Simulation summary

- monoclinic LaNi₂O₄ in No. 15, point defect Ba_{La}, 1 of 4 replaced: r²SCAN+rVV10 net spin magnetisation per cell 5 μB, highest spin moment of any atom 0.690 μB
- monoclinic silver sulfite in No. 14, point defect Bi_{S}, 1 of 8 replaced: WC net spin magnetisation per cell 0.990 μB, highest spin moment of any atom 0.136 μB